DFT results

[ωB97X-D3(BJ)] product complex of the gas-phase ligand exchange Al(CH3CH(CH3)O)(CH3)2 + Zn(C2H5)2 → Al(C2H5)(CH3)2 + Zn(CH3CH(CH3)O)(C2H5), spin singlet: Al-O distance (bond that the reaction breaks) = 1.82 Å, Al-O Mayer bond order (bond that the reaction breaks) = 0.58, Zn-C distance (bond that the reaction breaks) = 3.59 Å, Zn-C Mayer bond order (bond that the reaction breaks) = 0.00, Al-C distance (bond that the reaction forms) = 1.97 Å, Al-C Mayer bond order (bond that the reaction forms) = 1.02
[ωB97X-D3(BJ)] the reactant complex of the gas-phase reaction Al(CH3CH(CH3)O)(CH3)2 + Si(NH2)4 → Al(NHSi(NH2)3)(CH3)2 + CH3CH(CH3)OH, singlet; second reactant: a molecular model of an amino group; surface modeled: silicon nitride: Al-O distance (bond that the reaction breaks) = 1.75 Å, Al-O Mayer bond order (bond that the reaction breaks) = 0.93, H-N distance (bond that the reaction breaks) = 1.02 Å, H-N Mayer bond order (bond that the reaction breaks) = 0.91, Al-N distance (bond that the reaction forms) = 3.43 Å, Al-N Mayer bond order (bond that the reaction forms) = 0.02